Computed values

When PuNTe (space group P4/nmm) ((001) in-plane biaxial strain of +2%) is calculated with hybrid DFT (HSE06), the calculated Eg is 0.00 eV.
We ran DFT (PBEsol) on Ni5Pd (space group P4/mmm) (FM state) and found that its calculated Eg is 0.00 eV.
When ZrSO (space group Pnma) is calculated with HSE06+D3(BJ), the calculated Eg is 3.12 eV.
We ran HSEsol on LaSeH (space group P-6m2) and found that its calculated Eg is 2.55 eV.